Simulation summary

According to r²SCAN, Ru substituting for Si at the Σ5 (310)[001] symmetric tilt grain boundary in fluorite CoSi2 (one solute atom per 0.89 nm²) (remark: not checked against measurements; the host has moments that may be an artifact; the fracture surfaces are metastable) has a solute-induced change in the work of separation per solute atom in the Rice-Wang model, solute staying where cleavage leaves it (negative = embrittling) of 0.42 eV, a change in work of separation per area, solute retained at the site exposed by cleavage of 0.08 J/m2 and a surface binding energy of the solute with respect to a substitutional site in bulk CoSi₂, solute left in place on cleavage, negative for binding of -0.87 eV.
At the PBEsol ΔSCF on r²SCAN+rVV10 geometries level, a surface Zr atom (bonded to 6 O, and to N of the adsorbate; 0.8 Å below the adsorbate-free surface's top heavy atom; one of 2 alike) beside intact adsorbed Zr(NEtMe)4 on bare monoclinic ZrO2(-111) (coverage 0.75 per nm²) (remark: its lab check passed, but had no case like this; less sure for a transition metal in a compound) shows a zirconium 3d5/2 core-electron binding energy shift (ΔCEBE) from the same level in the substrate of -0.30 eV.
According to HSE06 ΔSCF, an O atom (bonded to 1 Si at 1.61 Å and 2 Hf at 2.20 to 2.21 Å; 2.4 Å from the defect's centre; 0.1 Å into the amorphous SiO2 from the interface) at an O vacancy (charge 0; 0.7 Å into the monoclinic HfO2 from the interface) in a stack of HfO₂ (monoclinic, (001) orientation) on SiO₂ (amorphous) (remark: atoms' shifts narrowly missed their lab check; one small model of the interface; includes this model's interface dipole) has an O 1s CLS vs. the average BE in the defect-free m-HfO₂ interior of 0.94 eV.
According to r²SCAN ΔSCF on r²SCAN+rVV10 geometries, a surface O atom (bonded to 2 Ti, and to Zr of the adsorbate; 1.2 Å below the adsorbate-free surface's top heavy atom; one of 2 alike) beside intact adsorbed ZrCl4 on TiO₂(001) (anatase, hydroxylated, terminal OH at 4.7 nm⁻²) (adsorbed at an areal density of 0.78/nm²) (remark: its lab check passed, but had no case like this; the real surface's full reconstruction is left out) has a BE(O 1s) relative to E_vac of the surface prior to adsorption (single-line experimental calibration) of 535.46 eV, an oxygen 1s core-electron binding energy shift (ΔCEBE) from the same level in the substrate of -0.19 eV, an initial-state part of BE(O 1s) − BE(substrate O 1s) of -0.31 eV and an O 1s core-level shift from the substrate line (final-state part only) of 0.12 eV.
At the ωB97M-V/SMD//B3LYP-D4 level, TS1 along the solution-phase (water) Si-Si bond-cleavage path of SiF₃-Si(OH)₃, a Si cluster model, by the HF₂⁻ ion (3 further explicit waters, etchant at 1 mol/L, associative path; at this point: Si-F forms) shows a Si(central)–Si(leaving) Wiberg index of 0.79, an intrinsic atomic orbital partial charge on the central silicon atom of 1.52 e, a leaving-silicon IAO charge of 1.52 e and a Wiberg bond index of the forming Si–F bond of 0.18.
According to GGA-PBEsol, W diffusion along the Σ13 (431)[-111] STGB in bcc Mo (remark: the same calculation in r2SCAN missed its lab check) has an energy barrier for migration along [-111] of the pair formed by W on a Mo site and a Mo vacancy of 1.14 eV, an energy barrier for migration along [2-57] of the pair formed by W on a Mo site and a Mo vacancy of 1.14 eV, an Em of the W interstitial/interstitialcy along [-111] of 1.33 eV and an Em of the W interstitial/interstitialcy along [2-57] of 1.33 eV.
According to HSE, the Si–Zr complex (Si_Al–Zr_Al) in alpha-alumina (charge +1, spin 1/2, about C1 symmetry, nucleus: Si with 6 O at 1.69 to 1.91 Å, part of the defect, 3.31 Å from the atom with the most spin) (remark: this charge is never the stable one) has a Voronoi atomic spin population ρ of 0.011 electrons, a local s-channel spin population (PAW-sphere projection) of 0.007 electrons, an atomic p spin population ρp (PAW sphere) of 0.004 electrons and a Nd↑ − Nd↓ in the atom's PAW sphere of 0.001 electrons.
According to LAK on r²SCAN geometries, an O atom (bonded to 4 In; 2.77 Å from the defect) at interstitial H (charge -1; as a hydroxyl; nearest metals In at 2.6 Å, Ga at 2.6 Å, In at 2.6 Å, In at 2.6 Å and Ga at 2.9 Å) in amorphous multicomponent oxide with In, Ga and Zn cations in a mole ratio of 3:2:1 (remark: such values missed their lab check; a learned potential made the glass; it may ionize in a larger cell; metals trap two of the electrons, and in HSE06 such forms are almost never as stable as charge +1) has a ¹⁷O quadrupolar coupling constant C_Q of 1.22 MHz.